Computed values

At the r2SCAN+SOC level, the (100) facet of Ta2Nb (I4/mmm) (slab thickness = 11.5 Å) shows a vacuum work function of 3.7 eV. According to HSEsol, the (11-20) facet of TiWP2 (P-3m1) (slab thickness = 11.2 Å) has a vacuum work function of 4.5 eV.